First-principles data

1. Cu2ZnSnTe3Se (Cm): r2SCAN+rVV10 rms displacement at 298 K (Cu, a) 0.129 Å, rms displacement at 298 K (Cu, b) 0.131 Å, rms displacement at 298 K (Cu, c) 0.133 Å, rms displacement at 298 K (Zn, a) 0.123 Å, rms displacement at 298 K (Zn, b) 0.123 Å, rms displacement at 298 K (Zn, c) 0.121 Å
2. rhombohedral BaTiO3 (R3m), Ta on Ti's site: r2SCAN with HSE06 band edges (remark: further charges may be stable) transition level below conduction band (+1/0) 0.38 eV
3. ScTiGa (P4/nmm, tetragonal): r2SCAN meta-GGA Curie temperature 90 K, mean field temperature 247 K, Curie Weiss temperature 247 K
4. TiCoBi (F-43m, cubic): HSE06 + spin-orbit coupling undoped conductivity over relaxation time (600 K) 0.00031 ×10¹⁸ per Ω m s, undoped conductivity over relaxation time (900 K) 0.020 ×10¹⁸ per Ω m s